Computed values

| Compound | Theory | d_min(N–Cu), adsorbate N to surface Cu [Å] | N–H bond length in the adsorbate [Å] |
|---|---|---|---|
| NH3 on the (111) surface of copper | rev-vdW-DF2 | 2.10 | 1.02 |